Computed values

Formula  System  Theory  Remark  Initial-state O 1s core-level shift (CLS) from the mean O binding energy in the defect-free film [eV]  Defect-induced initial-state shift in the O 1s binding energy of the same atom [eV]
amorphous InGaZnO4 of low density (5.53 g/cm³)  O atom (neighbours Ga at 1.81 Å (which has 4 O), In at 2.11 Å (6 O), In at 2.34 Å (5 O); 3.36 Å from the defect) at an O vacancy (charge +2; the missing O was bonded to 1 Ga and 2 Zn; nearest metals Zn at 2.3 Å, Ga at 2.3 Å, Ga at 3.0 Å, Zn at 3.2 Å and Ga at 3.8 Å)  r2SCAN  not checked against measurements; a learned potential made the glass; includes a lasting rearrangement of the glass; without the cell's charged background, about 0.2 eV higher per unit of positive charge; with the core hole its sign may differ  -0.11  -0.33